Compound & Symmetry & System & Theory & Remark & Result \\
\hline
near-interface O vacancy in Al₂O₃/Si(001) & - & depth 2.8 Å in a-Al₂O₃ from interface 1, top Si(001) face/Al₂O₃, site bound to 3 Al & DFT-HSE06 & one site in one model & total spin moment in charge state 0 0.00 μ_B; minimum Al–Al distance across the vacancy (q = 0) 2.78 angstrom \\
hydroxylated monoclinic HfO₂(-111) surface (2.3 terminal OH/nm², 2.3 bridging OH/nm²) & - & O atom (in C2H3O2; bonded to C, and to Hf of the surface; one of 2 alike) of reacted acetic acid (split into C2H3O2 (on Hf) and H (on O)), surface coverage 0.76 nm⁻² & HSE06 ΔSCF on r²SCAN+rVV10 geometries & its lab check passed, but had no case like this; other products may be lower & binding energy E_b of the oxygen 1s level with respect to the vacuum level of the surface without adsorbates (calibrated to one measured line) 537.21 eV; oxygen 1s core-electron binding energy shift (ΔCEBE) from the same level in the substrate 2.01 eV \\
gas-phase reaction RhH(PF3)4 → RhH(PF3)3 + PF3 & - & - & r²SCAN-D4//PBE0-D3(BJ) & not checked against measurements & Δ_rH(298 K) 142.4 kJ/mol \\
one Bi atom on free-standing pristine monolayer 1H-NbS2 & - & where it lands & rev-vdW-DF2 & - & q_Bader(Bi) 1.02 e; Bi magnetic moment (Hirshfeld) 0.00 μ_B; total spin magnetic moment 0 μ_B; shortest Bi–S interatomic distance 2.60 angstrom; shortest Bi–Nb interatomic distance 3.09 angstrom \\
cleavage of hydrogen from surface-bound AlHBr₂, with AlBr₂ and H both staying adsorbed, on Al₃Ti(110) terminated by aluminum & - & - & harmonic transition-state theory on r²SCAN+rVV10//rev-vdW-DF2 & the same calculation in rev-vdW-DF2 missed its lab check on barriers & 200 °C forward rate constant, log10(k/s⁻¹) 9.2; 300 °C forward rate constant, log10(k/s⁻¹) 10.0; 400 °C forward rate constant, log10(k/s⁻¹) 10.5; log10 k_b (s⁻¹ per site, unit coverages) at 300 °C 10.0; log10 of the reactive sticking coefficient at 300 °C 0.0 \\
Ir(CH2CHCHCH2)Cp adsorbed on Ir(211) & - & - & rev-vdW-DF2 & - & shortest bond between an Ir atom of the adsorbate and an Ir atom of the surface 2.64 angstrom; d(C_ads–Ir_surf), shortest 2.13 angstrom; longest carbon-carbon bond length in the adsorbate 1.52 angstrom; longest intra-adsorbate Ir-C bond length 2.33 angstrom \\
HNMe2 adsorbed on α-quartz SiO2(0001) with 9.7 geminal silanols per nm² & - & molecular adsorbate, areal density 0.70 nm⁻² & CCSD(T)-corrected RPA+rSE//r²SCAN+rVV10 & this method missed its lab check & adsorption energy, negative when adsorption is favourable -0.68 eV \\
a-In₂O₃ & - & In atom (neighbours O at 2.04, 2.08, 2.19, 2.19 and 2.33 Å; nearest metal In at 3.17 Å; 2.91 Å from the defect) at interstitial H (charge +1; as a hydroxyl; nearest metals In at 2.6 Å, In at 2.8 Å, In at 2.9 Å, In at 3.2 Å and In at 3.3 Å) & DFT-r2SCAN & not checked against measurements; a learned potential made the glass; without the cell's charged background, about 0.2 eV higher per unit of positive charge; with the core hole its sign may differ & initial-state In 1s binding energy relative to the average for indium in the defect-free film 0.07 eV; initial-state In 1s core-level binding energy shift relative to the same atom in the defect-free structure 0.31 eV \\
gas-phase reaction SiI3N(C(CH3)(NCH(CH3)2))(CH(CH3)2) → CH3CH(CH3)NC(CH3)NC(CH3)CH3 + SiHI3 & - & - & ωB97M(2)//PBE0-D3(BJ) & the same calculation in ωB97M-V missed its lab check on main-group barriers & transition-state enthalpy relative to reactants at 298 K, one step 212.9 kJ/mol \\
clean (10-10) surface of wurtzite ZnO & - & Cl atom (bonded to 3 Zn of the surface) of the adsorbed product of the step MoO2Cl* → MoO2* + Cl* (earlier: MoO2Cl2 dissociates at its bond to Cl), surface coverage 0.75 nm⁻² & r²SCAN ΔSCF on r²SCAN+rVV10 geometries & not checked against measurements; the product may have lower forms & ΔE_B(Cl 2p3/2) relative to Mo-bonded Cl in MoO₂Cl₂ gas -2.07 eV; initial-state contribution to the chlorine 2p3/2 chemical shift from chlorine bonded to molybdenum in MoO₂Cl₂ vapour -0.63 eV; Cl 2p3/2 core-level shift minus its initial-state part, relative to Cl bonded to Mo in gas-phase MoO₂Cl₂ -1.44 eV \\
polar orthorhombic (Pca21) ZrO₂ with La on 6.25% of the cation sites and compensating vacancies on 1.56% of the O sites & - & (001) film, in-plane biaxial strain +3%, a single quasi-random Zr₃₀La₂O₆₃ configuration & DFT-PBEsol & not checked against measurements & mean strain-clamped static permittivity, electronic plus ionic 32.4; low-frequency dielectric constant along the growth direction at constant strain 34.1; average high-frequency dielectric constant ε_∞ 5.42; clamped static relative permittivity along a (long axis) 24.7; strain-clamped static dielectric constant ε_bb 38.3; static dielectric constant along the polar c axis at fixed strain 34.1 \\
N₂H₄* dissociation to NH₂NH* + H* on Br/Mo(110) with 3.6 Br atoms/nm² & - & simulation cell of 1.12 nm² in the surface plane & harmonic transition-state theory on optB88-vdW//rev-vdW-DF2 & the same calculation in rev-vdW-DF2 missed its lab check on clean surfaces' barriers & 200 °C forward rate constant, log10(k/s⁻¹) 8.0; 300 °C forward rate constant, log10(k/s⁻¹) 8.9; 400 °C forward rate constant, log10(k/s⁻¹) 9.6; log10 k_b (s⁻¹ per site, unit coverages) at 300 °C -0.5 \\
clean anatase TiO₂(101) surface & - & ordered monolayer of the phosphonic acid C8H19O3P (R-PO(OH)2 → RPO3H* + H*, R = octyl, H* on a surface anion), surface density 5.17 molecules per nm², 2 in each cell & rev-vdW-DF2 & this kind of calculation missed its lab check; such changes were mostly too negative; protons moved, so the layer isn't quite the equation's product & work function change upon coating (vacuum level shift, no band bending) -1.45 eV \\
InGaZnO₄ (R3m) containing 3.1×10²¹ cm⁻³ of H_O defects (6.25% of O sites) & - & crystal with Ga and Zn in separate layers, periodic array of neutral dopants, site beside 1 Ga and 3 Zn, at the undoped r2SCAN lattice, no spin-orbit coupling & DFT-r2SCAN & not checked against measurements & folding-corrected band slope dE/dk at the Fermi surface relative to the undoped band's 0.79; spectral weight retained by the unfolded band at E_F 73 %; hydrogen admixture in the band at the Fermi energy 1.2 %; wavefunction weight of the undoped band on the replaced atom at k_F 2.6 % \\
monoclinic IGZO & P2/m & (Va_Zn + W_In) complex, Ga and Zn ordered in rows, charge +2, spin 1/2, on the In site with 6 O at a mean 2.19 Å, about C1 symmetry, nucleus: W with 7 O at 1.80 to 2.38 Å, part of the defect, 4.26 Å from the atom with the most spin & r²SCAN on HSE06 geometries & not fully relaxed & ∫(ρ↑ − ρ↓) dV over the atom's Voronoi cell 0.000 electrons \\
LaRu2As2 & I4/mmm & r2SCAN structure & LAK + Boltzmann transport with a constant relaxation time & the same calculation in r2SCAN missed its lab check on Hall coefficients for a constant mean free path; so anisotropic that a polycrystal's value can lie far from the mean & ordinary Hall coefficient for B ∥ a and ω_cτ ≪ 1 at 295 K (R_H < 0 for electrons) 2.57 ×10⁻¹⁰ m³/C; ordinary weak-field Hall coefficient at 295 K with the field along the c axis (negative for electron-like carriers) -4.50 ×10⁻¹⁰ m³/C; ordinary Hall coefficient R_0 in the weak-field limit at 295 K, averaged over directions (negative for electron-like carriers) 0.215 ×10⁻¹⁰ m³/C \\